DFT results

- Y4Ag (I4/mmm): PBEsol elastic constant C33 66.07 GPa, elastic constant C44 38.20 GPa, Poisson's ratio (Hill average) 0.264, longitudinal speed of sound in a polycrystal 3.902 km/s, transverse speed of sound in a polycrystal 2.211 km/s, elastic Debye temperature 241.5 K
- Ti5CN4 (I4/mmm), neutral N vacancy (site 2 of 2), 50-atom cell, from the pure elements: r2SCAN defect formation energy 3.04 eV
- Ti<sub>2</sub>Ru<sub>3</sub>Ga (P4/mmm), neutral V<sub>Ru</sub> defect (next to 8 Ti), 24 atoms/cell: r2SCAN+SOC (remark: doubtful) density of states within about 0.4 eV of the Fermi level 0.518 states/eV per atom
- (110)-oriented V<sub>3</sub>CoNi<sub>2</sub> surface (P4/mmm), film 8.9 angstroms in thickness: r2SCAN density of states within about 0.2 eV of the Fermi level 1.074 states/eV per atom